Calculated properties

W diffusion along the Σ7 (0001) twist grain boundary in hcp Ru was studied in PBEsol (remark: the same calculation in r2SCAN missed its lab check), where its segregation energy relative to the most stable site in bulk Ru (negative = favourable) equals -0.14 eV.